{"compound": "InGeTe2", "space_group": "R-3m, rhombohedral", "method": "r2SCAN+rVV10", "density [g/cm³]": 6.60, "energy above competing phases [meV/atom]": 91, "cohesive energy [eV/atom]": 3.12, "states at Fermi level [per eV per atom]": 0.38}